Computed values

Rb2CaZnF6 (No. 225)
functional: SevenNet-l3i5+D3(BJ) (machine-learned potential)
heat of formation: -3.11 eV per atom

CaCu2SiS2Se2 (No. 42)
functional: PET-OMAD-S (machine-learned potential)
heat of formation: -0.80 eV per atom

Ca4MgTe5 (No. 71)
functional: PBEsol
heat of formation: -1.48 eV per atom

KNa3SiCN4 (No. 8)
functional: r2SCAN
heat of formation: -0.37 eV per atom

Pb4S3Te (R3m)
functional: PET-OMAD-S (machine-learned potential)
heat of formation: -0.30 eV per atom

CaMg2AsP (P3m1), 3 + 3 superlattice
functional: r2SCAN
heat of formation: -1.14 eV per atom

FePt2Ni (No. 123)
functional: SCAN
remark: doubtful: it includes the strain energy of another functional's geometry
heat of formation: -0.39 eV per atom

α-aluminum fluoride (No. 167)
functional: LDA
remark: doubtful: it includes the strain energy of another functional's geometry
heat of formation: -3.81 eV per atom
measured: formation enthalpy -1510.4 kJ/mol (single crystal, 298.15 K, fluorine combustion calorimetry)

Co2PdAl3 (No. 123)
functional: HSE06
heat of formation: -0.62 eV per atom

In5P2AsSb2 (No. 119)
functional: PBEsol
heat of formation: -0.12 eV per atom

LuAlTa2O8 (No. 44)
functional: vdW-DF-cx
remark: doubtful: it includes the strain energy of another functional's geometry
heat of formation: -3.15 eV per atom

IrSn2 (No. 225)
functional: WC
heat of formation: -0.31 eV per atom